Calculations on a Ga vacancy with added 2 H near the interface of Al2O3 on As-terminated In0.5Ga0.5As(001) (5.4 Å into the In0.5Ga0.5As from interface 1, the upper As-terminated (001) face of In0.5Ga0.5As against Al2O3) with TASK (remark: one site in one model; one charge is only metastable; the same calculation in HSE06 missed its lab check) yield an ε(+1/0) − E_VBM, In0.5Ga0.5As of -0.24 eV, an ε(+1/-1) − E_VBM, In0.5Ga0.5As of -0.16 eV and an ε(0/-1) − E_VBM, In0.5Ga0.5As of -0.09 eV.

Calculations on In_P defect close to the pseudomorphic In0.5Ga0.5As-on-InP(001) interface (distance from interface 1 into InP = 5.2 Å, 4 bonds to In) with HISS (remark: one site in one model; the same calculation in HSE06 missed its lab check) yield an ε(+1/0) − E_VBM, In0.5Ga0.5As of 0.25 eV and an ε(0/-1) − E_VBM, In0.5Ga0.5As of 0.60 eV.